Formula	Symmetry	Theory	ΔHf [eV per atom]
Hf2FeNi9	P4/mmm, no. 123	GGA-PBEsol	-0.4